Computed values

formula, space group, case, theory, remark, result
Ag5Au4Zn2, P2/m, (1 0 0) facet, the study of adsorption in HSE06+D4 (starting from r²SCAN's structures), -, ΔE_H* (HSE06+D4) 0.16 eV; ΔE_Cl* (HSE06+D4) -1.33 eV; E_ads(H) − E_ads(Cl) (HSE06+D4) 1.50 eV
K2CuP, Cmcm, "(1 1 0) facet, slab: large", the study of adsorption in HSE06+D4 (starting from r²SCAN's structures), at this coverage, ΔE_H* (HSE06+D4) -0.03 eV
Hf3Al3C, Fd-3m, (1 1 1) facet, the study of adsorption in HSE06+D4 (starting from r²SCAN's structures), -, ΔE_H* (HSE06+D4) -1.61 eV
TaMoB3, Cmcm, (1 3 1) facet, the study of adsorption in HSE06+D4 (starting from r²SCAN's structures), -, ΔE_H* (HSE06+D4) -0.44 eV; ΔE_S* (HSE06+D4) -2.35 eV; E_ads(H) − E_ads(S) (HSE06+D4) 1.91 eV
Th5Pb3Ge, P6_3/mcm, (10-10) facet, the study of adsorption in HSE06+D4 (starting from r²SCAN's structures), -, ΔE_H* (HSE06+D4) -0.90 eV; ΔE_S* (HSE06+D4) -3.25 eV; E_ads(H) − E_ads(S) (HSE06+D4) 2.35 eV
ZrTi4N, C2/c, (1 0 0) facet, the study of adsorption in HSE06+D4 (starting from r²SCAN's structures), -, ΔE_H* (HSE06+D4) -1.43 eV
Hf2TiN2, R-3m, (01-15) facet, the study of adsorption in HSE06+D4 (starting from r²SCAN's structures), -, ΔE_H* (HSE06+D4) -1.65 eV
Zr5Ge2Sb2, Cmcm, (1 0 0) facet, the study of adsorption in HSE06+D4 (starting from r²SCAN's structures), -, ΔE_H* (HSE06+D4) -1.22 eV; OH adsorption energy (HSE06+D4) -2.205 eV; hydrogen adsorption energy minus OH adsorption energy from HSE06 with the D4 dispersion correction 0.98 eV
rutile germanium oxide, -, (1 0 0) facet, the study of adsorption in HSE06+D4 (starting from r²SCAN's structures), at this coverage, ΔE_H* (HSE06+D4) 0.668 eV
Cu7Ag, Pmmm, (0 0 1) facet, the study of adsorption in HSE06+D4 (starting from r²SCAN's structures), -, ΔE_H* (HSE06+D4) -0.26 eV; ΔE_S* (HSE06+D4) -1.96 eV; E_ads(H) − E_ads(S) (HSE06+D4) 1.70 eV
LiPdIn2, Fm-3m, (1 1 0) facet, the study of adsorption in HSE06+D4 (starting from r²SCAN's structures), -, ΔE_H* (HSE06+D4) 0.01 eV; ΔE_S* (HSE06+D4) -1.91 eV; E_ads(H) − E_ads(S) (HSE06+D4) 1.92 eV
α-molybdenum monoboride, -, (1 1 2) facet, the study of adsorption in HSE06+D4 (starting from r²SCAN's structures), -, ΔE_H* (HSE06+D4) -0.39 eV
Cd2SiS4, I-42m, (1 0 1) facet, the study of adsorption in HSE06+D4 (starting from r²SCAN's structures), -, ΔE_H* (HSE06+D4) 1.68 eV
Nb5S4, I4/m, (1 1 0) facet, the study of adsorption in HSE06+D4 (starting from r²SCAN's structures), -, ΔE_H* (HSE06+D4) -0.11 eV
chalcopyrite MgSnAs2, -, (1 1 0) facet, the study of adsorption in HSE06+D4 (starting from r²SCAN+rVV10's structures), -, ΔE_H* (HSE06+D4) -0.12 eV
Ag2SnSe2S, Cmc21, (100) surface, the study of adsorption in HSE06+D4 (starting from r²SCAN+rVV10's structures), -, ΔE_H* (HSE06+D4) 0.99 eV
BaSn3, P63/mmc, (10-10) surface, the study of adsorption in HSE06+D4 (starting from r²SCAN's structures), -, ΔE_H* (HSE06+D4) 0.41 eV; CO adsorption energy (HSE06+D4) -0.48 eV; hydrogen adsorption energy minus CO adsorption energy from HSE06 with the D4 dispersion correction 0.89 eV
Ag2CdO4, I4_1/amd, (0 0 1) facet, the study of adsorption in HSE06+D4 (starting from r²SCAN's structures), -, ΔE_H* (HSE06+D4) -1.693 eV
Y2NiZn, P2_1/m, (1 0 -1) facet, the study of adsorption in HSE06+D4 (starting from r²SCAN's structures), -, ΔE_H* (HSE06+D4) -0.99 eV; CH3 adsorption energy (HSE06+D4) -0.14 eV; hydrogen adsorption energy minus CH3 adsorption energy from HSE06 with the D4 dispersion correction -0.85 eV
Co5Si2B, I4/mcm, (0 0 1) facet, the study of adsorption in HSE06+D4 (starting from r²SCAN's structures), -, ΔE_H* (HSE06+D4) -0.46 eV; CO adsorption energy (HSE06+D4) -1.67 eV; hydrogen adsorption energy minus CO adsorption energy from HSE06 with the D4 dispersion correction 1.21 eV
Al2GeS, I-42d, (1 1 0) facet, the study of adsorption in HSE06+D4 (starting from r²SCAN+rVV10's structures), -, ΔE_H* (HSE06+D4) -0.15 eV
Nb5S2, I4/mmm, (0 0 1) facet, the study of adsorption in HSE06+D4 (starting from r²SCAN's structures), -, ΔE_H* (HSE06+D4) 0.31 eV
LaRhAs, I41md, (112) surface, the study of adsorption in HSE06+D4 (starting from r²SCAN's structures), -, ΔE_H* (HSE06+D4) -0.72 eV; CO adsorption energy (HSE06+D4) -1.90 eV; hydrogen adsorption energy minus CO adsorption energy from HSE06 with the D4 dispersion correction 1.18 eV